mBEEF run on PbTi2SnO6 (space group Amm2) finished: calculated smallest direct gap = 1.871 eV
HSE06 run on Hg2Be2SSe3 (space group P3m1), in the unit cell of Cd2Be2SSe3 finished: calculated smallest direct gap = 1.015 eV
PBEsol run on ZnAlAsTe (space group R3m) finished: calculated smallest direct gap = 1.059 eV
r2SCANh run on KAg2SbSe3S (space group Cm) finished: calculated smallest direct gap = 1.612 eV
LDA run on BeCdO2 (space group I-42d), at 6 GPa finished: calculated smallest direct gap = 1.593 eV
rMGGAC run on MgIn2Te4 (space group P-42m) finished: calculated smallest direct gap = 2.003 eV
MS-PBEl run on RbKNaP (space group P63mc) finished: calculated smallest direct gap = 0.660 eV
HSE06 run on Ba2CdH6 (space group Fm-3m) finished: calculated smallest direct gap = 2.559 eV, hole mass (harmonic mean over directions) = 0.371 m_e, shear modulus (Hill average) = 25.69 GPa, Young's modulus (Hill average) = 62.26 GPa, elastic constant C11 = 71.33 GPa, elastic constant C12 = 18.33 GPa
RS-DDH run on Li2HgSiS3Se (space group Cm) finished: calculated smallest direct gap = 3.115 eV
HSEsol run on Ba2ScO3F (space group P4/nmm), -1.6% uniaxial strain along [001] finished: calculated smallest direct gap = 5.242 eV, energy relative to the unstrained cell = 1.445 meV/atom, uniaxial stress, positive in tension = -1.849 GPa
HSE06 run on CsKPdH2 (space group I4mm) finished: calculated smallest direct gap = 2.039 eV
rVV10 run on WMo2S2Se4 (space group Cm), uniaxial [010] strain of +2.4% finished: calculated smallest direct gap = 1.162 eV